Relaxed structures from a DFT study of Be on Si's site at the perfect 60° dislocation in Si (Fd-3m)

They can include metastable forms and reference structures, such as a clean host or a free molecule. Learned potentials proposed many of the starting structures, and made any amorphous part.

The defect in the dipole's cell (BeSi575), relaxed in r2SCAN:
576
Lattice="18.2425 -18.9558 -1.0481 21.6862 18.9558 0.6063 0 0 15.3992" pbc="T T T"
Si 23.791 -0.4 -0.166
Si 17.623 -2.76 -0.059
Si 25.922 0.449 -0.147
Si 19.824 -16.203 0.009
Si 22.109 -15.401 0.021
Si 15.474 -3.598 0.008
Si 22.104 -3.555 -0.032
Si 24.31 -2.727 -0.008
Si 15.488 -15.43 0.067
Si 15.641 -13.08 0.133
Si 22.277 -13.031 0.071
Si 24.55 -12.263 0.111
Si 17.846 -12.249 0.087
Si 17.893 -9.89 0.105
Si 24.598 -9.864 0.109
Si 20.103 -9.082 0.082
Si 13.498 -6.836 0.144
Si 20.049 -6.719 0.051
Si 26.848 -6.624 0.124
Si 15.639 -5.951 0.087
Si 22.26 -5.919 0.052
Si 29.101 -3.253 0.148
Si 11.296 -3.184 0.142
Si 13.539 -9.154 0.173
Si 26.852 -9.057 0.167
Si 29.097 -5.722 0.187
Si 11.34 -9.889 0.339
Si 10.889 -0.935 0.331
Si 31.543 -2.597 0.364
Si 9.126 -6.152 0.476
Si 38.794 -0.426 0.514
Si 32.251 -0.285 0.469
Si 34.524 0.405 0.527
Si 6.912 -6.798 0.595
Si 9.141 -3.864 0.584
Si 34.956 2.739 0.729
Si 4.99 -2.752 0.752
Si 30.795 3.844 0.9
Si 33.025 6.762 0.879
Si 5.433 -0.415 0.967
Si 7.708 0.308 1.037
Si 1.145 0.408 0.973
Si 30.807 6.125 1.004
Si 29.134 0.714 1.119
Si 8.399 2.62 1.133
Si 28.6 9.849 1.127
Si 28.688 2.99 1.239
Si 10.84 3.294 1.342
Si 10.84 5.75 1.296
Si 26.474 6.73 1.272
Si 13.085 9.07 1.316
Si 26.418 9.069 1.269
Si 24.305 13.054 1.342
Si 17.674 5.915 1.432
Si 24.3 5.932 1.384
Si 13.092 6.642 1.36
Si 19.886 6.71 1.427
Si 19.835 9.073 1.398
Si 15.342 9.87 1.375
Si 22.048 9.874 1.37
Si 22.096 12.233 1.392
Si 15.388 12.266 1.375
Si 17.664 13.024 1.413
Si 24.459 15.408 1.415
Si 15.617 2.727 1.496
Si 22.306 2.747 1.536
Si 17.825 3.549 1.514
Si 24.457 3.587 1.471
Si 17.83 15.392 1.466
Si 20.116 16.187 1.475
Si 13.97 -0.458 1.676
Si 20.523 -0.412 1.735
Si 16.107 0.39 1.665
Si 22.695 0.406 1.746
Si 27.18 -0.304 1.78
Si 18.761 -15.402 1.947
Si 18.754 -3.567 1.882
Si 25.535 -3.502 1.949
Si 14.373 -2.809 1.927
Si 20.937 -2.758 1.872
Si 16.525 -16.238 1.971
Si 18.932 -13.041 2.002
Si 21.17 -12.238 1.997
Si 21.22 -9.87 2.007
Si 16.797 -9.099 2.036
Si 23.457 -9.079 2.024
Si 16.738 -6.745 2.012
Si 23.417 -6.7 1.988
Si 18.921 -5.927 1.968
Si 25.649 -5.883 2.027
Si 12.362 -3.91 2.047
Si 27.77 -2.614 2.017
Si 14.579 -12.264 2.066
Si 14.613 -9.927 2.094
Si 27.974 -9.909 2.111
Si 30.228 -6.6 2.136
Si 12.434 -6.193 2.122
Si 32.519 -5.867 2.248
Si 10.236 -9.169 2.301
Si 32.641 -3.479 2.289
Si 31.204 0.682 2.323
Si 10.228 -6.869 2.363
Si 34.99 -2.756 2.353
Si 35.511 -0.428 2.45
Si 5.866 -5.974 2.543
Si 8.122 -2.957 2.544
Si 37.777 0.38 2.462
Si 5.937 -3.646 2.644
Si 33.958 3.609 2.673
Si 10.842 -0.901 2.776
Si 31.754 2.927 2.763
Si 34.06 5.939 2.774
Si 2.189 -0.404 2.898
Si 4.477 0.403 2.936
Si 8.563 -0.674 2.957
Si 4.954 2.742 2.994
Si 29.717 6.823 2.971
Si 29.696 9.125 3.031
Si 7.299 3.467 3.059
Si 7.421 5.861 3.093
Si 27.574 5.974 3.193
Si 9.708 6.608 3.197
Si 11.961 9.918 3.221
Si 25.325 9.894 3.192
Si 25.353 12.229 3.241
Si 12.146 2.627 3.323
Si 27.678 3.632 3.28
Si 14.283 5.882 3.306
Si 16.517 6.696 3.343
Si 23.194 6.725 3.309
Si 16.48 9.077 3.309
Si 23.14 9.077 3.285
Si 18.72 9.862 3.323
Si 18.772 12.23 3.335
Si 21.014 13.027 3.327
Si 25.559 2.785 3.406
Si 14.391 3.498 3.384
Si 21.173 3.558 3.44
Si 21.008 5.916 3.356
Si 21.189 15.387 3.389
Si 23.434 16.212 3.369
Si 12.684 0.306 3.503
Si 18.988 2.75 3.46
Si 17.212 -0.423 3.634
Si 19.373 0.403 3.629
Si 23.914 -0.395 3.687
Si 26.082 0.479 3.698
Si 22.104 -3.554 3.819
Si 17.632 -2.766 3.797
Si 24.318 -2.741 3.843
Si 19.826 -16.202 3.86
Si 15.471 -15.433 3.903
Si 22.107 -15.396 3.871
Si 22.274 -13.029 3.92
Si 17.844 -12.253 3.935
Si 20.101 -9.085 3.93
Si 20.048 -6.72 3.898
Si 15.64 -5.957 3.942
Si 22.26 -5.921 3.9
Si 15.486 -3.602 3.853
Si 11.219 -3.001 3.856
Si 15.634 -13.079 3.971
Si 24.546 -12.264 3.96
Si 17.89 -9.892 3.954
Si 24.593 -9.871 3.958
Si 26.848 -9.07 4.019
Si 13.512 -6.874 4.048
Si 26.838 -6.645 3.975
Si 29.089 -5.756 4.039
Si 29.077 -3.308 3.993
Si 13.545 -9.185 4.052
Si 11.339 -9.908 4.193
Si 31.508 -2.643 4.204
Si 9.135 -6.102 4.315
Si 32.09 -0.317 4.25
Si 34.421 0.406 4.344
Si 6.921 -6.762 4.439
Si 9.134 -3.802 4.409
Si 38.809 -0.434 4.374
Si 5.014 -2.755 4.617
Si 34.93 2.733 4.563
Si 33.019 6.739 4.733
Si 1.136 0.412 4.821
Si 30.805 3.779 4.765
Si 5.531 -0.427 4.858
Si 30.806 6.077 4.856
Si 7.876 0.287 4.975
Si 8.431 2.626 4.994
Si 28.6 9.885 4.976
Si 26.442 6.816 5.084
Si 26.404 9.133 5.1
Si 10.854 3.302 5.2
Si 10.846 5.755 5.151
Si 24.3 5.937 5.227
Si 13.095 6.645 5.211
Si 13.086 9.072 5.167
Si 19.836 9.074 5.248
Si 15.343 9.867 5.226
Si 22.051 9.877 5.218
Si 22.098 12.236 5.243
Si 15.391 12.26 5.227
Si 24.314 13.043 5.195
Si 15.607 2.729 5.342
Si 28.721 2.953 5.276
Si 24.45 3.584 5.317
Si 17.671 5.913 5.282
Si 19.885 6.709 5.277
Si 17.666 13.018 5.265
Si 17.835 15.383 5.318
Si 24.474 15.403 5.275
Si 20.118 16.182 5.326
Si 22.301 2.752 5.376
Si 17.822 3.545 5.363
Si 13.836 -0.502 5.499
Si 16.001 0.379 5.5
Si 20.543 -0.413 5.561
Si 22.707 0.41 5.553
Si 18.757 -3.57 5.736
Si 20.939 -2.759 5.722
Si 27.239 -0.322 5.692
Si 16.514 -16.236 5.811
Si 18.755 -15.406 5.794
Si 21.167 -12.241 5.848
Si 23.414 -6.703 5.84
Si 18.929 -5.929 5.82
Si 12.291 -3.74 5.809
Si 25.535 -3.505 5.802
Si 14.376 -2.81 5.764
Si 18.928 -13.044 5.852
Si 14.598 -12.277 5.921
Si 21.217 -9.872 5.857
Si 16.802 -9.096 5.887
Si 23.455 -9.083 5.875
Si 16.746 -6.742 5.863
Si 12.387 -6.065 5.937
Si 25.648 -5.887 5.88
Si 27.783 -2.638 5.869
Si 14.631 -9.951 5.953
Si 27.974 -9.91 5.964
Si 30.227 -6.606 5.992
Si 10.241 -9.148 6.14
Si 32.518 -5.869 6.098
Si 32.638 -3.482 6.136
Si 10.222 -6.845 6.202
Si 34.986 -2.758 6.196
Si 31.376 0.649 6.249
Si 35.469 -0.423 6.266
Si 37.754 0.382 6.295
Si 5.881 -5.964 6.401
Si 8.184 -2.954 6.419
Si 29.095 0.873 6.402
Si 5.981 -3.634 6.509
Si 34.003 3.621 6.532
Si 31.816 2.935 6.631
Si 34.078 5.947 6.626
Si 2.165 -0.404 6.734
Si 4.435 0.412 6.749
Si 4.951 2.745 6.837
Si 29.71 6.845 6.803
Si 8.767 -0.729 6.915
Si 7.298 3.48 6.902
Si 7.418 5.868 6.94
Si 29.703 9.144 6.867
Si 27.507 6.16 7.025
Si 9.707 6.61 7.048
Si 27.573 3.879 7.077
Si 23.142 9.082 7.135
Si 11.962 9.915 7.075
Si 25.333 9.889 7.062
Si 25.366 12.229 7.102
Si 12.148 2.597 7.181
Si 25.556 2.794 7.245
Si 14.388 3.49 7.238
Si 14.28 5.877 7.159
Si 21.012 5.916 7.205
Si 16.515 6.694 7.195
Si 23.197 6.731 7.154
Si 16.478 9.075 7.161
Si 18.718 9.86 7.174
Si 18.769 12.228 7.189
Si 21.01 13.024 7.179
Si 21.18 15.384 7.241
Si 23.42 16.21 7.212
Si 18.991 2.751 7.307
Si 21.176 3.557 7.289
Si 17.212 -0.417 7.446
Si 12.747 0.281 7.427
Si 23.817 -0.398 7.521
Si 19.387 0.403 7.453
Si 25.956 0.447 7.518
Si 17.624 -2.759 7.641
Si 19.822 -16.206 7.711
Si 22.108 -15.404 7.723
Si 15.475 -3.597 7.708
Si 22.103 -3.556 7.669
Si 24.31 -2.733 7.69
Si 15.491 -15.434 7.762
Si 15.641 -13.083 7.831
Si 22.275 -13.034 7.771
Si 17.846 -12.251 7.787
Si 24.548 -12.268 7.813
Si 17.892 -9.891 7.806
Si 24.594 -9.871 7.81
Si 20.102 -9.084 7.782
Si 13.5 -6.833 7.843
Si 20.048 -6.721 7.752
Si 26.841 -6.64 7.827
Si 15.641 -5.95 7.787
Si 22.259 -5.921 7.752
Si 11.297 -3.18 7.842
Si 13.543 -9.151 7.872
Si 26.849 -9.067 7.871
Si 29.093 -5.747 7.894
Si 29.09 -3.294 7.852
Si 11.344 -9.882 8.036
Si 10.889 -0.933 8.031
Si 31.534 -2.632 8.06
Si 9.128 -6.146 8.178
Si 38.78 -0.425 8.228
Si 32.222 -0.328 8.175
Si 34.498 0.396 8.229
Si 6.913 -6.789 8.297
Si 9.143 -3.86 8.285
Si 34.961 2.729 8.42
Si 4.99 -2.753 8.453
Si 30.8 3.845 8.584
Si 33.031 6.769 8.573
Si 5.434 -0.416 8.668
Si 7.709 0.308 8.738
Si 1.138 0.405 8.68
Si 30.816 6.129 8.687
Si 29.045 0.923 8.849
Si 8.399 2.62 8.834
Si 28.598 9.861 8.829
Si 28.638 3.172 8.984
Si 10.84 3.294 9.043
Si 10.84 5.75 8.998
Si 26.438 6.805 9.004
Si 13.085 9.072 9.02
Si 26.401 9.124 8.989
Si 24.307 13.048 9.042
Si 17.674 5.916 9.13
Si 24.289 5.942 9.079
Si 13.092 6.643 9.062
Si 19.887 6.71 9.125
Si 19.836 9.073 9.097
Si 15.342 9.871 9.079
Si 22.049 9.873 9.069
Si 22.097 12.232 9.092
Si 15.386 12.267 9.084
Si 17.663 13.025 9.117
Si 24.46 15.403 9.115
Si 15.618 2.728 9.194
Si 22.3 2.753 9.231
Si 17.826 3.55 9.211
Si 24.447 3.594 9.156
Si 17.826 15.394 9.173
Si 20.113 16.187 9.179
Si 13.97 -0.457 9.375
Si 20.527 -0.409 9.425
Si 16.108 0.39 9.364
Si 22.699 0.413 9.43
Si 27.178 -0.271 9.475
Si 18.758 -15.402 9.647
Si 18.755 -3.565 9.582
Si 25.543 -3.482 9.649
Si 14.373 -2.808 9.627
Si 20.938 -2.755 9.572
Si 16.519 -16.238 9.672
Si 18.932 -13.04 9.702
Si 21.17 -12.236 9.697
Si 21.222 -9.867 9.707
Si 16.798 -9.097 9.736
Si 23.459 -9.073 9.725
Si 16.739 -6.743 9.712
Si 23.422 -6.692 9.689
Si 18.923 -5.925 9.669
Si 25.654 -5.868 9.727
Si 12.362 -3.909 9.746
Si 27.783 -2.585 9.712
Si 14.582 -12.261 9.764
Si 14.614 -9.925 9.793
Si 27.974 -9.909 9.816
Si 30.224 -6.597 9.849
Si 12.435 -6.192 9.821
Si 10.238 -9.167 9.999
Si 32.514 -5.86 9.958
Si 32.627 -3.469 10.006
Si 31.156 0.715 9.992
Si 10.23 -6.867 10.063
Si 34.976 -2.753 10.059
Si 5.865 -5.973 10.247
Si 8.123 -2.957 10.246
Si 35.456 -0.419 10.174
Si 37.744 0.384 10.173
Si 5.937 -3.645 10.346
Si 31.778 2.936 10.437
Si 33.977 3.614 10.358
Si 10.843 -0.901 10.477
Si 34.064 5.942 10.466
Si 2.191 -0.406 10.599
Si 4.478 0.402 10.636
Si 8.565 -0.674 10.658
Si 4.954 2.741 10.695
Si 29.719 6.825 10.658
Si 29.699 9.128 10.726
Si 7.299 3.467 10.761
Si 7.421 5.861 10.795
Si 27.552 6.045 10.91
Si 9.708 6.608 10.9
Si 11.96 9.919 10.927
Si 25.316 9.909 10.919
Si 12.147 2.626 11.023
Si 27.648 3.715 11.017
Si 14.284 5.882 11.007
Si 16.519 6.695 11.044
Si 23.189 6.725 11.01
Si 16.481 9.076 11.011
Si 23.136 9.078 10.988
Si 18.721 9.86 11.024
Si 18.772 12.228 11.037
Si 25.349 12.24 10.956
Si 21.015 13.025 11.029
Si 25.542 2.818 11.094
Si 14.393 3.498 11.084
Si 21.168 3.559 11.139
Si 21.004 5.917 11.057
Si 21.189 15.386 11.09
Si 23.435 16.209 11.069
Si 12.685 0.306 11.204
Si 18.985 2.75 11.158
Si 17.214 -0.423 11.331
Si 19.377 0.403 11.324
Si 23.904 -0.371 11.378
Si 26.058 0.521 11.391
Si 22.111 -3.542 11.519
Si 17.631 -2.766 11.497
Si 24.325 -2.712 11.54
Si 19.824 -16.2 11.56
Si 15.466 -15.432 11.603
Si 22.105 -15.394 11.571
Si 22.275 -13.026 11.62
Si 17.844 -12.251 11.635
Si 20.105 -9.08 11.63
Si 20.054 -6.714 11.599
Si 15.637 -5.96 11.641
Si 22.267 -5.909 11.6
Si 15.484 -3.604 11.552
Si 11.219 -3.003 11.556
Si 15.633 -13.077 11.671
Si 24.547 -12.259 11.66
Si 17.893 -9.889 11.654
Si 24.596 -9.863 11.658
Si 26.849 -9.058 11.72
Si 13.509 -6.879 11.747
Si 26.841 -6.628 11.677
Si 29.084 -5.73 11.746
Si 29.075 -3.268 11.703
Si 13.54 -9.191 11.751
Si 11.333 -9.92 11.89
Si 31.489 -2.599 11.914
Si 9.136 -6.104 12.016
Si 31.947 -0.239 12.011
Si 6.923 -6.767 12.141
Si 9.134 -3.804 12.11
Si 38.804 -0.432 12.069
Si 34.343 0.424 12.075
Si 5.015 -2.754 12.319
Si 34.92 2.739 12.265
Si 30.812 3.751 12.435
Si 33.012 6.723 12.427
Si 1.133 0.413 12.516
Si 30.793 6.057 12.538
Si 5.535 -0.428 12.558
Si 7.879 0.287 12.675
Si 8.432 2.626 12.694
Si 28.602 9.878 12.676
Si 28.763 2.776 12.838
Si 26.44 6.814 12.819
Si 26.404 9.135 12.822
Si 10.855 3.302 12.901
Si 10.847 5.754 12.851
Si 24.294 5.938 12.931
Si 13.096 6.644 12.912
Si 13.087 9.071 12.869
Si 19.835 9.071 12.95
Si 15.343 9.868 12.927
Si 22.049 9.874 12.922
Si 22.098 12.234 12.945
Si 15.39 12.262 12.931
Si 24.311 13.049 12.905
Si 15.606 2.727 13.043
Si 24.438 3.587 13.02
Si 17.67 5.91 12.983
Si 19.885 6.706 12.98
Si 17.665 13.019 12.965
Si 17.831 15.385 13.018
Si 24.474 15.407 12.979
Si 20.116 16.183 13.024
Si 22.29 2.756 13.078
Si 17.822 3.542 13.064
Si 13.838 -0.504 13.198
Si 16.003 0.377 13.199
Si 20.54 -0.41 13.261
Si 22.702 0.415 13.255
Si 18.759 -3.568 13.435
Si 20.941 -2.756 13.422
Si 27.229 -0.103 13.413
Si 16.509 -16.232 13.512
Si 18.754 -15.401 13.494
Si 21.172 -12.231 13.548
Si 23.434 -6.67 13.539
Si 18.93 -5.926 13.519
Si 12.289 -3.745 13.51
Si 25.57 -3.42 13.5
Si 14.374 -2.814 13.464
Si 18.931 -13.038 13.551
Si 14.603 -12.266 13.621
Si 21.227 -9.858 13.557
Si 16.805 -9.091 13.586
Si 23.467 -9.06 13.574
Si 16.747 -6.738 13.562
Si 12.384 -6.072 13.637
Si 25.674 -5.831 13.579
Si 27.826 -2.485 13.573
Si 14.634 -9.944 13.653
Si 27.975 -9.905 13.662
Si 30.226 -6.594 13.691
Si 10.237 -9.163 13.839
Si 32.516 -5.854 13.795
Si 32.632 -3.459 13.835
Si 10.218 -6.857 13.901
Si 34.983 -2.749 13.894
Si 35.461 -0.414 13.957
Si 37.751 0.386 13.987
Si 5.882 -5.967 14.102
Si 8.184 -2.956 14.118
Si 31.26 0.789 14.064
Si 5.982 -3.635 14.21
Be 29.059 0.895 14.181
Si 34.023 3.648 14.235
Si 31.831 3.013 14.342
Si 34.084 5.965 14.328
Si 2.168 -0.4 14.428
Si 4.437 0.414 14.445
Si 4.952 2.747 14.535
Si 29.719 6.816 14.497
Si 8.767 -0.731 14.615
Si 7.299 3.482 14.6
Si 7.42 5.871 14.638
Si 29.698 9.122 14.565
Si 27.637 3.694 14.712
Si 27.551 6.025 14.691
Si 9.708 6.614 14.747
Si 23.142 9.079 14.839
Si 11.962 9.922 14.773
Si 25.333 9.888 14.774
Si 25.366 12.23 14.809
Si 12.149 2.595 14.881
Si 14.389 3.487 14.938
Si 14.28 5.874 14.858
Si 21.012 5.915 14.909
Si 16.514 6.691 14.895
Si 23.198 6.727 14.861
Si 16.478 9.072 14.86
Si 18.717 9.858 14.874
Si 18.769 12.226 14.887
Si 21.009 13.023 14.878
Si 21.181 15.384 14.937
Si 23.419 16.216 14.912
Si 18.989 2.749 15.01
Si 25.541 2.787 14.951
Si 21.174 3.555 14.996
Si 17.213 -0.418 15.148
Si 12.748 0.279 15.127
Si 19.388 0.402 15.157
